First-principles data

## low-density amorphous InGaZnO<sub>4</sub> (5.24 g/cm³), O atom (bonded to 2 In and 1 Ga; 3.13 Å from the defect) at an O vacancy holding one H (charge -1; as H on metal; the missing O was bonded to 2 In and 2 Zn; nearest metals Zn at 2.1 Å, In at 2.2 Å, In at 2.3 Å, Zn at 2.3 Å and Ga at 3.4 Å)
DFT-r2SCAN results
remark: such values missed their lab check; a learned potential made the glass; it may ionize in a larger cell; metals trap two of the electrons, and in HSE06 such forms are almost never as stable as charge +1
electric quadrupole coupling constant C_Q of the O-17 nucleus: 4.76 MHz
quadrupole asymmetry parameter η: 0.44